{"formula": "Th3GeSi", "sg": "Cmmm", "case": "(010) surface", "xc": "DFT (r2SCAN)", "workfunction [eV]": 2.98}
{"formula": "tetragonal Fe2W", "sg": "#139", "case": "(110) face", "xc": "DFT (r2SCAN)", "workfunction [eV]": 4.98}
{"formula": "cubic Pd3Th", "sg": "#221", "case": "(111) face", "xc": "DFT (r2SCAN)", "workfunction [eV]": 3.84}
{"formula": "Ti3Zn2N", "sg": "P4132", "case": "(110) surface", "xc": "DFT (r2SCAN)", "workfunction [eV]": 3.97}
{"formula": "orthorhombic Co6Fe5Ge", "sg": "#71", "case": "(123) face", "xc": "DFT (r2SCAN)", "workfunction [eV]": 4.84}
{"formula": "tetragonal Ni2CaGe2", "sg": "#139", "case": "(105) face, non-spin-polarized", "xc": "DFT (PBEsol)", "workfunction [eV]": 3.70}
{"formula": "Sc3Sn", "sg": "P63/mmc", "case": "(10-10) surface", "xc": "DFT (r2SCAN)", "workfunction [eV]": 3.73}
{"formula": "Zr3S", "sg": "P42/n", "case": "(141) surface", "xc": "DFT (r2SCAN)", "workfunction [eV]": 3.66}
{"formula": "Fe3GaSn2", "sg": "P6/mmm", "case": "(0001) surface", "xc": "DFT (r2SCAN)", "workfunction [eV]": 4.83}
{"formula": "orthorhombic CoMnB3", "sg": "#63", "case": "(151) face", "xc": "DFT (r2SCAN)", "workfunction [eV]": 4.78}
{"formula": "orthorhombic Ga2Ca5Sb6", "sg": "#55", "case": "(110) face", "xc": "r2SCAN+rVV10", "workfunction [eV]": 4.75}
{"formula": "rhombohedral PbRh4Mg3", "sg": "#166", "case": "(11-20) face", "xc": "DFT (r2SCAN)", "workfunction [eV]": 4.28}
{"formula": "MnRh4Ge2", "sg": "R-3m", "case": "(01-18) surface", "xc": "DFT (r2SCAN)", "workfunction [eV]": 4.59}
{"formula": "orthorhombic Ga4Mn", "sg": "#58", "case": "(121) face", "xc": "DFT (r2SCAN)", "workfunction [eV]": 4.27}
{"formula": "hexagonal Sn3AgHf5", "sg": "#193", "case": "(10-10) face", "xc": "DFT (PBEsol)", "workfunction [eV]": 4.27}
{"formula": "HfZr2Rh3", "sg": "P-3m1", "case": "(10-10) surface", "xc": "DFT (r2SCAN)", "workfunction [eV]": 3.59}
{"formula": "tetragonal Al3FeMn2", "sg": "#123", "case": "(103) face", "xc": "DFT (r2SCAN)", "workfunction [eV]": 4.60}
{"formula": "CaPtGe2", "sg": "Immm", "case": "(101) surface", "xc": "DFT (r2SCAN)", "workfunction [eV]": 3.18}
{"formula": "hexagonal Pd2GdBaP2", "sg": "#194", "case": "(10-14) face", "xc": "DFT (r2SCAN)", "workfunction [eV]": 3.48}
{"formula": "Ti3MoGa2", "sg": "P-3m1", "case": "(10-13) surface", "xc": "DFT (r2SCAN)", "workfunction [eV]": 4.20}
{"formula": "full-Heusler TiCo2Ge", "case": "(331) face", "xc": "DFT (r2SCAN)", "workfunction [eV]": 3.90}
{"formula": "Pb8Te", "sg": "I4/mmm", "case": "(111) surface", "xc": "DFT (r2SCAN)", "workfunction [eV]": 4.09}
{"formula": "HfPdAs", "sg": "P-62m", "case": "(30-32) surface", "xc": "DFT (r2SCAN)", "workfunction [eV]": 4.09}
{"formula": "tetragonal BeFe2", "sg": "#140", "case": "(211) face", "xc": "DFT (r2SCAN)", "workfunction [eV]": 4.56}